First-principles data

1. Ti2MoAl in P4/mmm: r²SCAN reflectance at 450 nm 54 %, reflectance at 550 nm 55 %, reflectance at 633 nm 55 %, reflectance at 650 nm 54 %
2. RhRuZrSc in P4mm: r²SCAN reflectance at 450 nm 41 %, reflectance at 550 nm 46 %, reflectance at 633 nm 52 %, reflectance at 650 nm 53 %
3. Nb4CuGaC2 in P-6m2: r²SCAN reflectance at 450 nm 49 %, reflectance at 550 nm 48 %, reflectance at 633 nm 48 %, reflectance at 650 nm 49 %
4. Ni4RhPt5 in P4/mmm: r²SCAN reflectance at 450 nm 65 %, reflectance at 550 nm 68 %, reflectance at 633 nm 72 %, reflectance at 650 nm 73 %